Calculated properties

transition-state theory on ωB97M-V//r²SCAN+rVV10 predicts that the reaction O-H* + Mo(MeCp)(CO)2(NO) → O-Mo(CO)2(NO)* + MeCpH (Mo(MeCp)(CO)2(NO) = dicarbonyl(methylcyclopentadienyl)(nitrosyl)molybdenum) at a full inhibitor layer of (dimethylamino)trimethylsilane (bound by SiMe3(NMe2) + H* → SiC3H9* + C2H7N; 2.8 per nm²), less one molecule per cell, on a-SiO2 slab with 4.1 surface OH per nm² (1.45 nm² slab cell, gas phase at 10 Pa) (remark: not checked against measurements; from a constrained structure, not a true saddle; includes a rearrangement of the surface; one patch of a glass that a learned potential made; the slab has a lower form; with estimated vibrations) has a log10 of net reaction events per site per second at 150 °C, disregarding competing reactions of -7.8, a log10 of net reaction events per site per second at 250 °C, disregarding competing reactions of -6.5 and a log10 of net reaction events per site per second at 350 °C, disregarding competing reactions of -5.7. transition-state theory on HSE06-D3(BJ)//r²SCAN+rVV10 predicts that the reaction [C6H6N]* + GaMe3 → Me* + [C6H6N]GaMe2 (GaMe3 = trimethylgallium) at a full inhibitor layer of aniline (bound by aniline + OH* → C6H6N* + H2O; 4.2 per nm²), less one molecule per cell, on a-HfO2 slab with 6.7 surface OH per nm² (1.19 nm² slab cell, gas phase at 10 Pa) (remark: not checked against measurements; from a constrained structure, not a true saddle; one patch of a glass that a learned potential made; the products lie above the transition state; with estimated vibrations) has a log10 of net reaction events per site per second at 150 °C, disregarding competing reactions of -10.6, a log10 of net reaction events per site per second at 250 °C, disregarding competing reactions of -9.2 and a log10 of net reaction events per site per second at 350 °C, disregarding competing reactions of -8.3. transition-state theory on rev-vdW-DF2//r²SCAN+rVV10 predicts that the reaction [C3H4F3S]* + HfCl4 → Cl* + [C3H4F3S]HfCl3 at a full inhibitor layer of CF3C2H4SH (bound by CF3C2H4SH → C3H4SF3* + ½ H2; 6.1 per nm²), less one molecule per cell, on bare tungsten(110) (1.48 nm² slab cell, gas phase at 10 Pa) (remark: not checked against measurements; from a constrained structure, not a true saddle; the reference layer relaxed to a lower form; the top may be a constrained point on the way into the layer; with estimated vibrations) has a log10 of net reaction events per site per second at 150 °C, disregarding competing reactions of -21.8, a log10 of net reaction events per site per second at 250 °C, disregarding competing reactions of -17.9 and a log10 of net reaction events per site per second at 350 °C, disregarding competing reactions of -15.1.